Computed values

With r2SCAN+rVV10, we obtain for a neutral Cd-on-Zn antisite (site 2 of 2) in BeCdZn2S4 (R3m) (32-atom cell, from the pure elements) a defect formation enthalpy ΔHf of 0.66 eV.

Calculations on neutral v_Ti (site 4 of 4) in CN₆Ti₇ (C2/m) (42 atoms per supercell, pure elements as reference) with r²SCAN yield a defect formation enthalpy ΔHf of 3.16 eV.

Calculations on neutral v_Al (site 2 of 3) in Al₅Rh₄Ti (P4/mmm) (40 atoms per supercell, pure elements as reference) with GGA-PBEsol yield a defect formation enthalpy ΔHf of 2.71 eV.

Calculations on a neutral Sn-on-Bi antisite in La3Sn4Bi (I4/mcm) (32-atom cell, from the pure elements) with DFT-LDA (remark: doubtful: it includes the strain energy of another functional's geometry) yield a defect formation enthalpy ΔHf of 0.40 eV.

Calculations on neutral v_Sn in CaCu₃O₁₂Sn₄ (Im-3) (40 atoms per supercell, pure elements as reference) with DFT-LDA (remark: doubtful: it includes the strain energy of another functional's geometry) yield a defect formation enthalpy ΔHf of 5.16 eV.

Calculations on neutral v_Ge in Ga₃Ge₂Y₃Zn (P31m) (27 atoms per supercell, pure elements as reference) with r²SCAN yield a defect formation enthalpy ΔHf of 1.56 eV.

With GGA-PBEsol, we obtain for neutral v_Nb in Mg₄NbPd₅ (P4/mmm) (40 atoms per supercell, pure elements as reference) a defect formation enthalpy ΔHf of 2.20 eV.

With HSE, we obtain for a neutral Ta vacancy (site 2 of 3) in TiTa5C3 (R3) (36-atom cell, from the pure elements) (remark: doubtful: it includes the strain energy of another functional's geometry) a defect formation enthalpy ΔHf of 6.31 eV.

With HSE, we obtain for neutral Si_Sn (next to 3 Ge and 1 Si) in GeSi₄Sn (P3m1) (36 atoms per supercell, pure elements as reference) (remark: doubtful: it includes the strain energy of another functional's geometry) a defect formation enthalpy ΔHf of -0.56 eV.

Calculations on neutral Ga_Co in Co₄Fe₃Ga (P4/mmm) (32 atoms per supercell, pure elements as reference) with r2SCAN+rVV10 yield a defect formation enthalpy ΔHf of 0.86 eV.

Calculations on a neutral Pd vacancy (site 1 of 5) in NbPd14Au (P4/mmm) (32-atom cell, from the pure elements) with r²SCAN yield a defect formation enthalpy ΔHf of 1.63 eV.

With r2SCAN+SOC, we obtain for neutral Teᵢ in Mo₃S₆Te₂W (Pm) (24 atoms per supercell, pure elements as reference) (remark: doubtful: it includes the strain energy of another functional's geometry) a defect formation enthalpy ΔHf of 3.21 eV.

With r²SCAN, we obtain for a neutral Y vacancy in a sheet of YHSe2 (32-atom cell, from the pure elements) a defect formation enthalpy ΔHf of 8.34 eV.

With r²SCAN, we obtain for neutral v_Zr (site 2 of 2) in C₂TaZr₂ (C2/c) (30 atoms per supercell, pure elements as reference) a defect formation enthalpy ΔHf of 5.38 eV.

Calculations on neutral As_Sb (site 1 of 3) in Al₂AsIn₂Sb₃ (P3m1) (32 atoms per supercell, pure elements as reference) with vdW-DF2 (remark: doubtful: it includes the strain energy of another functional's geometry) yield a defect formation enthalpy ΔHf of -0.62 eV.

With MS-B86bl, we obtain for a neutral Sn-on-Te antisite (site 4 of 4) in Zr3SnTe8 (P63mc) (24-atom cell, from the pure elements) (remark: doubtful: it includes the strain energy of another functional's geometry) a defect formation enthalpy ΔHf of 0.83 eV.